DFT results

product complex of the gas-phase protolysis Cu(P(CH3)3)Cp + HI → Cu(P(CH3)3)I + CpH, total electron spin 0 | ωB97X-D3(BJ) | Cu-C distance (bond that the reaction breaks): 2.11 Å | Cu-C Mayer bond order (bond that the reaction breaks): 0.87 | H-I distance (bond that the reaction breaks): 3.23 Å | H-I Mayer bond order (bond that the reaction breaks): 0.00 | Cu-I distance (bond that the reaction forms): 2.49 Å | Cu-I Mayer bond order (bond that the reaction forms): 0.78